DFT results

r²SCAN on r²SCAN+rVV10 geometries run on CoSi₂(111) (bare, Si-Co-Si termination), surface Co atom (bonded to 7 Si, and to O of the adsorbate; 0.5 Å below the adsorbate-free surface's top heavy atom) beside intact adsorbed OH, surface coverage 0.91 nm⁻² finished: Bader charge on Co in the ground state = -0.71 e, Bader charge on Co in the core-hole state, including the charge of the hole = -0.48 e
r²SCAN on r²SCAN+rVV10 geometries run on bare Co(0001) surface, surface Co atom (bonded to 9 Co, and to O of the adsorbate; 0.1 Å above the adsorbate-free surface's top heavy atom; one of 3 alike) beside intact adsorbed O2, surface coverage 1.19 nm⁻² (remark: at best metastable, as a reacted form is lower) finished: Bader charge on Co in the ground state = 0.22 e, Bader charge on Co in the core-hole state, including the charge of the hole = 0.08 e, site-resolved Co spin moment in the electronic ground state = 1.89 μ_B, local spin magnetic moment on Co in the core-hole state = 0.58 μ_B, initial-state Co 2p3/2 CLS range over like atoms (max − min) = 0.24 eV